## NaLi2Sb (space group Fm-3m)
r2SCAN results
mean on site force constant (Na): 34 N/m
mean on site force constant (Li): 34 N/m
mean on site force constant (Sb): 68 N/m

## InCrO$_{4}$ (space group Cmcm)
r²SCAN+U results
mean on site force constant (In): 237 N/m
mean on site force constant (Cr): 703 N/m
mean on site force constant (O): 239 N/m

## AgCu2PdF8 (space group C2/m)
r2SCAN results
mean on site force constant (Ag): 146 N/m
mean on site force constant (Cu): 225 N/m
mean on site force constant (Pd): 268 N/m
mean on site force constant (F): 94 N/m

## ZnCr$_{2}$Te$_{4}$ (space group Fd-3m)
r²SCAN+rVV10 results
mean on site force constant (Zn): 79 N/m
mean on site force constant (Cr): 146 N/m
mean on site force constant (Te): 120 N/m

## cubic antiperovskite K$_{3}$OI
r²SCAN+rVV10 results
mean on site force constant (K): 35 N/m
mean on site force constant (O): 64 N/m
mean on site force constant (I): 26 N/m

## Bi$_{12}$NbO$_{20}$ (space group I23)
r2SCAN results
mean on site force constant (Bi): 197 N/m
mean on site force constant (Nb): 680 N/m
mean on site force constant (O): 142 N/m

## RbBS$_{3}$ (space group P2$_{1}$/c)
r2SCAN results
mean on site force constant (Rb): 21 N/m
mean on site force constant (B): 257 N/m
mean on site force constant (S): 182 N/m

## CoNiSi (space group Pnma)
r2SCAN results
mean on site force constant (Co): 171 N/m
mean on site force constant (Ni): 182 N/m
mean on site force constant (Si): 185 N/m

## B6O (space group R-3m)
r2SCAN results
mean on site force constant (B): 414 N/m
mean on site force constant (O): 442 N/m

## MgCrO$_{4}$ (magnesium chromate) (space group C2/m)
r2SCAN results
mean on site force constant (Mg): 140 N/m
mean on site force constant (Cr): 1016 N/m
mean on site force constant (O): 284 N/m

## β-silver metavanadate (space group Cm)
r2SCAN results
mean on site force constant (Ag): 61 N/m
mean on site force constant (V): 563 N/m
mean on site force constant (O): 221 N/m

## MnGaF$_{5}$ (space group C2/c)
r²SCAN+U results
mean on site force constant (Mn): 149 N/m
mean on site force constant (Ga): 379 N/m
mean on site force constant (F): 130 N/m

## GaS$_{2}$ (space group P-1)
r²SCAN+rVV10 results
mean on site force constant (Ga): 185 N/m
mean on site force constant (S): 153 N/m

## YCuOTe (space group P4/nmm)
r2SCAN results
mean on site force constant (Y): 176 N/m
mean on site force constant (Cu): 40 N/m
mean on site force constant (O): 166 N/m
mean on site force constant (Te): 104 N/m

## KBaPO$_{4}$ (potassium barium phosphate) (space group Pnma)
r2SCAN results
mean on site force constant (K): 38 N/m
mean on site force constant (Ba): 111 N/m
mean on site force constant (P): 998 N/m
mean on site force constant (O): 299 N/m

## Zr$_{5}$Ge$_{4}$ (space group P4$_{1}$2$_{1}$2)
r2SCAN results
mean on site force constant (Zr): 170 N/m
mean on site force constant (Ge): 151 N/m

## V$_{4}$MoS$_{8}$ (space group P6$_{3}$/mmc)
r2SCAN results
mean on site force constant (V): 263 N/m
mean on site force constant (Mo): 191 N/m
mean on site force constant (S): 180 N/m

## HoPdZn (space group P-62m)
r2SCAN results
mean on site force constant (Ho): 88 N/m
mean on site force constant (Pd): 81 N/m
mean on site force constant (Zn): 68 N/m

## Ca3P2 (space group Ia-3)
r²SCAN+rVV10 results
mean on site force constant (Ca): 84 N/m
mean on site force constant (P): 100 N/m

## Sc3GaO (space group Cmcm)
r2SCAN results
mean on site force constant (Sc): 135 N/m
mean on site force constant (Ga): 100 N/m
mean on site force constant (O): 125 N/m

## KMn(CO$_{3}$)F (space group P-6c2)
r²SCAN+U results
mean on site force constant (K): 44 N/m
mean on site force constant (Mn): 157 N/m
mean on site force constant (C): 902 N/m
mean on site force constant (O): 392 N/m
mean on site force constant (F): 68 N/m

## CrP4 (space group C2/c)
r2SCAN results
mean on site force constant (Cr): 240 N/m
mean on site force constant (P): 228 N/m

## MgGa2Te4 (space group I-4)
r²SCAN+rVV10 results
mean on site force constant (Mg): 80 N/m
mean on site force constant (Ga): 126 N/m
mean on site force constant (Te): 106 N/m

## CaFe$_{2}$(P$_{2}$O$_{7}$)$_{2}$ (space group P-1)
r²SCAN+U results
mean on site force constant (Ca): 77 N/m
mean on site force constant (Fe): 274 N/m
mean on site force constant (P): 1011 N/m
mean on site force constant (O): 367 N/m

## Sr$_{2}$MnHfS$_{5}$ (space group Cmc2$_{1}$)
r2SCAN results
mean on site force constant (Sr): 75 N/m
mean on site force constant (Mn): 121 N/m
mean on site force constant (Hf): 155 N/m
mean on site force constant (S): 111 N/m

## (C$_{4}$H$_{8}$N$_{10}$)Cl$_{2}$·2H$_{2}$O (space group P-1)
r²SCAN+rVV10 results
mean on site force constant (C): 901 N/m
mean on site force constant (H): 240 N/m
mean on site force constant (O): 546 N/m
mean on site force constant (N): 736 N/m
mean on site force constant (Cl): 46 N/m

## Rb$_{2}$MnS$_{2}$ (space group Ibam)
r²SCAN+rVV10 results
mean on site force constant (Rb): 34 N/m
mean on site force constant (Mn): 117 N/m
mean on site force constant (S): 87 N/m

## BaCoO$_{2}$ (space group P3$_{1}$21)
r²SCAN+U results
mean on site force constant (Ba): 100 N/m
mean on site force constant (Co): 190 N/m
mean on site force constant (O): 132 N/m

## PtSe2O5 (space group C2/c)
r²SCAN+rVV10 results
mean on site force constant (Pt): 379 N/m
mean on site force constant (Se): 487 N/m
mean on site force constant (O): 242 N/m

## CuAuGa2O4 (space group P-6m2)
r2SCAN results
mean on site force constant (Cu): 168 N/m
mean on site force constant (Au): 178 N/m
mean on site force constant (Ga): 272 N/m
mean on site force constant (O): 239 N/m

## orthorhombic barium disilicide (space group Pnma)
r2SCAN results
mean on site force constant (Ba): 54 N/m
mean on site force constant (Si): 133 N/m

## CaCu5-type YFe$_{5}$
r2SCAN results
mean on site force constant (Y): 109 N/m
mean on site force constant (Fe): 127 N/m